Calculated properties

At the optB88-vdW level, MnP-type PdSi (space group Pnma) shows a density of states within about 0.4 eV of the Fermi energy of 0.273 states/eV per atom. According to DFT-PBEsol, HfZrTi2Nb2N6 (space group P3m1) (1 + 1 superlattice) has a density of states within about 0.4 eV of the Fermi energy of 0.393 states/eV per atom. At the DFT-PBE level, W3Mo3Nb2 (space group R-3m) (1 + 1 superlattice) shows a density of states within about 0.4 eV of the Fermi energy of 0.484 states/eV per atom. At the DFT-PBEsol level, Ta2AsP (space group Imm2) shows a density of states within about 0.4 eV of the Fermi energy of 0.195 states/eV per atom. According to DFT-PBE, GaAlTi4C2 (space group P-3m1) (2 + 2 superlattice) has a density of states within about 0.4 eV of the Fermi energy of 0.385 states/eV per atom. At the PW91 level, BiCd4AsCl2 (space group P3m1) (2 + 2 superlattice) (remark: doubtful) shows a density of states within about 0.4 eV of the Fermi energy of 0.187 states/eV per atom. At the DFT-PBE level, C15 HfCo2 (space group Fd-3m) shows a density of states within about 0.4 eV of the Fermi energy of 1.252 states/eV per atom and a spin polarization near the Fermi level of -40.78 %. At the BLYP level, FeCrC2 (space group P-6m2) shows a density of states within about 0.4 eV of the Fermi energy of 0.647 states/eV per atom, a spin polarization near the Fermi level of 7.00 % and a maximum spin magnetic moment on a single atom of 1.504 μ_B.